First-principles data

r²SCAN predicts that an O atom (bonded to 2 In and 1 Ga; 3.10 Å from the defect) at interstitial H (charge -1; as a hydroxyl; nearest metals Ga at 2.4 Å, In at 2.5 Å, Zn at 2.7 Å, In at 2.9 Å and In at 3.0 Å) in a-InGaZnO4 at a low density of 4.75 g/cm³ (remark: not checked against measurements; a learned potential made the glass; metals trap two of the electrons, and in HSE06 such forms are almost never as stable as charge +1; without the cell's charged background, about 0.2 eV higher per unit of positive charge; with the core hole its sign may differ) has an initial-state ΔBE(O 1s) vs. the O mean in the defect-free film of -0.48 eV and an initial-state O 1s core-level binding energy shift relative to the same atom in the defect-free structure of 0.00 eV.